First-principles data

Formula & Symmetry & Theory & Result \\
\hline
CaTi2Ga4 & #139 & DFT (PBEsol) & C33 113.0 GPa; C44 62.29 GPa; isotropic Poisson ratio (VRH) 0.249; polycrystalline longitudinal sound velocity 5.323 km s⁻¹; polycrystalline transverse sound velocity 3.079 km s⁻¹; Θ_D (elastic) 393.6 K \\
Sc4PtAu2Zn & #166 & DFT (PBEsol) & C33 190.4 GPa; C44 34.60 GPa; isotropic Poisson ratio (VRH) 0.338; polycrystalline longitudinal sound velocity 4.223 km s⁻¹; polycrystalline transverse sound velocity 2.089 km s⁻¹; Θ_D (elastic) 264.9 K \\
V2Pd & #129 & DFT (PBEsol) & C33 254.9 GPa; C44 50.30 GPa; isotropic Poisson ratio (VRH) 0.371; polycrystalline longitudinal sound velocity 5.690 km s⁻¹; polycrystalline transverse sound velocity 2.577 km s⁻¹; Θ_D (elastic) 363.2 K \\
ordered Cd0.875Hg0.125Se0.875Te0.125 & #156 & DFT (PBEsol) & C33 79.66 GPa; C44 12.29 GPa; isotropic Poisson ratio (VRH) 0.370 \\